DFT results

Task: estimate the r2SCAN meta-GGA result for the (100) surface of CdZn4Te5 (I-4) (4.9 Å film).
Answer: surface energy per unit area 0.46 J/m^2

Q: What does r2SCAN meta-GGA give for the (110) surface of Ba3O (Cmme) (6.0 Å film)?
A: The electron work function is 2.16 eV.

Q: What does GGA-PBEsol give for Zn2SSe (P1)?
A: The calculated max. energy gap near EF is 1.431 eV and the calculated HOMO-LUMO gap is 1.431 eV.

Task: estimate the GGA-PBEsol result for CaCdO2 (P4/mmm).
Answer: cell volume per atom 14.2 Å³/atom

Task: estimate the HSE06 hybrid DFT result for Ba4Sn2Bi5 (P2/m).
Answer: calculated Eg 0.00 eV

Q: What does HSEsol give for the (010) facet of Co-In compound CoIn2 (Fddd) (9.4 Å thick film)?
A: The calculated Eg is 0.00 eV.

Task: estimate the HSE06 hybrid DFT result for scandium indium gallium nitride (ScIn2Ga3N6) (P3m1).
Answer: calculated max. energy gap near EF 1.633 eV and calculated HOMO-LUMO gap 1.633 eV

Task: estimate the PBEsol+DMFT result for the (110) facet of Hf-Nb-Mn compound HfNbMn2 (Fm-3m) (8.7 Å thick film).
Answer: largest persistent d-electron local moment in the paramagnet 1.428 μ_B, maximum equal-time d-shell moment 2.414 μ_B and quasiparticle mass enhancement 2.014

Task: estimate the OFR2 result for a nickel atom occupying a palladium lattice site (next to 3 Ag, 6 Pd and 5 Sc) in Sc-Pd-Ag compound Sc3Pd4Ag (R-3m) (substitution level 1/16) (remark: doubtful: it includes the strain energy of another functional's geometry).
Answer: substitutional energy 0.85 eV

Task: estimate the HSE06 hybrid DFT result for a neutral magnesium antisite on the platinum site (next to 4 Mg and 8 Pt) in Mg-Pt compound MgPt2 (I4_1/amd) (Mg-rich limit, 24-atom supercell) (remark: doubtful: it includes the strain energy of another functional's geometry).
Answer: formation energy E_f -1.79 eV

Task: estimate the vdW-DF-cx result for a neutral silver antisite on the yttrium site in Y-Ag compound YAg5 (F-43m) (calculated in a cell of 24 atoms).
Answer: density of states N(E) averaged over approximately EF ± 0.4 eV 0.444 states/eV per atom

Task: estimate the PBEsol+DMFT result for fluorite-type nickel disilicide.
Answer: largest persistent d-electron local moment in the paramagnet 0.055 μ_B and maximum equal-time d-shell moment 0.975 μ_B

Q: What does r2SCAN meta-GGA give for spinel Mg2VO4?
A: The density of states N(E) averaged over approximately EF ± 0.4 eV is 0.191 states/eV per atom, the electron spin polarization in an energy window around EF is 99.87 % and the largest local spin magnetic moment μ_spin is 0.813 μ_B.

Q: What does r²SCAN+D3(BJ) give for a tin atom occupying a bismuth lattice site in BiSb5Te9 (P3m1) (substitution level 1/4)?
A: The substitutional energy is 0.15 eV.

Q: What does r2SCAN meta-GGA give for the Ti-Nb-Al-Pt compound TiNbAl3Pt3 (Pmm2)?
A: The cell volume per atom is 15.5 Å³/atom.

Task: estimate the r²SCAN+D3(BJ)-ATM result for In3Ga2P4Sb (Cm).
Answer: electron effective mass 0.07 mₑ